According to ωB97X-D3(BJ), the product complex of the gas-phase protolysis ScCp2Cl + HCl → ScCpCl2 + CpH (singlet) has a Sc–C distance (bond broken in the reaction) of 2.76 Å, a Sc-C Mayer bond order (bond broken by the reaction) of 0.63, a H–Cl distance (bond broken in the reaction) of 3.08 Å, a H-Cl Mayer bond order (bond broken by the reaction) of 0.00, a r_Sc–Cl (bond formed during the reaction) of 2.35 Å and a Mayer bond order (MBO) of the Sc–Cl bond created during the reaction of 0.98.